Simulation summary

LDA run on LiNbO3-type TiMgO3 finished: mean electron effective mass = 1.73 electron masses
r²SCAN run on Sr3PN in Cm, no. 8 finished: mean electron effective mass = 0.28 electron masses
r²SCAN run on ordered MgGe0.5Si0.5P2 in I-4, no. 82 (remark: doubtful) finished: mean electron effective mass = 0.38 electron masses
optB88-vdW run on SnGe2SSeTe in Cm, no. 8 finished: mean electron effective mass = 0.20 electron masses
r²SCAN run on CsNaCdS2 in I-4m2 finished: mean electron effective mass = 0.28 electron masses
PBEsol run on Ge4S7O in P1, no. 1 finished: mean electron effective mass = 0.76 electron masses
vdW-DF3-opt2 run on Hg6SeSTe4 in C2, no. 5 finished: mean electron effective mass = 0.48 electron masses
PBEsol run on In2Al2P3Sb in Cm finished: mean electron effective mass = 0.12 electron masses
r²SCAN run on MgPb3S2Se2 in R3m, no. 160 finished: mean electron effective mass = 0.27 electron masses
TASK run on Re2MoS4SeTe in Cm finished: mean electron effective mass = 0.88 electron masses
r²SCAN run on InLu2F7 in Cmmm, no. 65 finished: mean electron effective mass = 0.97 electron masses
PBEsol run on wurtz-stannite GaCd2AgSe4 finished: mean electron effective mass = 0.05 electron masses
HSE06 run on ordered RbCd0.5Zn0.5P in P-6m2, no. 187 finished: mean electron effective mass = 0.12 electron masses
MS0 run on ordered Hf0.75Ti0.25Se2 in P1, no. 1 finished: mean electron effective mass = 0.96 electron masses
rMS-RPBEl run on BaFr2Cl4 in I4/mmm, no. 139 finished: mean electron effective mass = 0.47 electron masses
PBEsol run on CsKScInCl6 in R3 (remark: doubtful) finished: mean electron effective mass = 1.36 electron masses
LDA run on ordered In0.5Ga0.5BiS in Cm, no. 8 (remark: doubtful: the gap is so narrow that the bands may be inverted) finished: mean electron effective mass = 0.11 electron masses
HLE16 run on InPtZrLi in F-43m, no. 216 finished: mean electron effective mass = 0.81 electron masses
LDA run on YNa2CsCl6 in R3, no. 146 (remark: doubtful) finished: mean electron effective mass = 1.01 electron masses
r2SCAN+D3(BJ)+SOC run on AlGa4ScSb6 in P3m1, no. 156 finished: mean electron effective mass = 0.33 electron masses
BLYP run on SnAgKF6 in P312, no. 149 finished: mean electron effective mass = 0.74 electron masses
LDA run on MgCd3STe3 in R3m finished: mean electron effective mass = 0.10 electron masses
r2SCAN+D3(BJ) run on BaSrBiTaO6 in Cm finished: mean electron effective mass = 0.63 electron masses
r2SCAN+rVV10 run on ordered In0.5Al0.5S0.5Se0.5 in Pm, no. 6 (remark: doubtful) finished: mean electron effective mass = 0.57 electron masses